Task: estimate the GAM result for Si2GeS6 (Fdd2).
Answer: E_mix (ref. GeS2 and SiS2, both Fdd2) -1.311 meV per atom